First-principles data

According to r²SCAN+rVV10, a Hf atom (in C13H17HfO; bonded to O and 10 C, and to O of the surface) of the adsorbed product of the step O-H* + Hf(MeCp)2Me(OMe) → O-Hf(MeCp)2(OMe)* + CH4 on hydroxylated monoclinic HfO2 (-111) facet with 2.3 terminal OH and 2.3 μ-OH groups per nm² (coverage 0.76 × 10¹⁴ cm⁻²) (remark: the product may have lower forms) has an internuclear distance of the hafnium-oxygen bond of 2.11 Å, a d_min(Hf–C) of 2.48 Å, a largest bonded Hf–C distance of 2.63 Å, a hafnium–oxygen bond distance to the surface of 1.93 Å and a vertical position with respect to the top non-H surface atom prior to adsorption of 1.6 Å. According to r²SCAN+rVV10, a Hf atom (in AlCl3HHfO2; bonded to O and 3 Cl, and to O of the surface) of the adsorbed product of the step Al-O-H* + HfCl4 → Al-O-HfCl3* + HCl (earlier: AlMe3 monomer binds at O-H and loses Me as CH4, then H2O replaces the grafted group's Me with OH, releasing CH4 (twice)) on OH-terminated α-cristobalite SiO2(101) bearing 4.9 single Si–OH groups per square nanometer (coverage 0.61 × 10¹⁴ cm⁻²) (remark: the product may have lower forms) has an internuclear distance of the hafnium-oxygen bond of 1.86 Å, a d_min(Hf–Cl) of 2.33 Å, a largest bonded Hf–Cl distance of 2.52 Å, a hafnium–oxygen bond distance to the surface of 2.29 Å and a vertical position with respect to the top non-H surface atom prior to adsorption of 1.8 Å.